Calculated properties

compound & space group & system & theory & result \\
\hline
PbSrGe2O6 & P4/mmm & - & SevenNet-0 (machine-learned potential) & bulk modulus 156 GPa \\
K2AuTlI6 & P4/mmm & - & SevenNet-0 (machine-learned potential) & lowest zone-centre optic mode frequency (negative when imaginary) -39.69 1/cm \\
Sc3In2N5 & I4/mmm & -1% isotropic strain within the (001) plane & PBEsol & energy difference ΔE with respect to the unstrained lattice 3.029 meV per atom; mean in-plane normal stress in the tension-positive convention -4.032 GPa \\
Na2Nb3S6Te & P-62m & - & PET-OMAD-S (machine-learned potential) & Hill shear modulus 19.70 GPa; VRH-averaged elastic modulus E 53.93 GPa; Voigt-Reuss-Hill Poisson ratio ν_VRH 0.368; polycrystalline longitudinal sound velocity 4.647 km/s; speed of sound (shear waves, polycrystal) 2.121 km/s; θD^el 260.6 K \\